Calculated properties

Nb1 O4 Sr2 (No. 139) (uniaxially strained by -1% along [110]) was studied in DFT (r2SCAN), where its unit-cell parameter a equals 4.001 Å, its lattice constant c equals 12.71 Å, its mass per unit volume equals 5.420 g/cc, its average nearest-neighbour interatomic distance equals 2.141 Å, its shortest Sr nearest-neighbour distance equals 2.421 Å and its distance from strontium to the furthest atom in its first coordination sphere equals 2.421 Å.

Within DFT (r2SCAN), SrZnO2 (R-3m) (+2% biaxial strain in the (10-10) plane) is found to have a unit-cell parameter a of 3.772 Å, a lattice constant c of 18.24 Å, a mass per unit volume of 4.022 g/cc, an average nearest-neighbour interatomic distance of 1.947 Å, a shortest Sr nearest-neighbour distance of 2.531 Å and a distance from strontium to the furthest atom in its first coordination sphere of 2.558 Å.